Computed values

Q: What does PBEsol give for CdS (P42/mnm) (-3.6% uniaxial strain along [110], other dimensions held)?
A: The strain energy Es is 7.624 meV per atom and the applied uniaxial stress (σ > 0 for tension) is -2.628 GPa.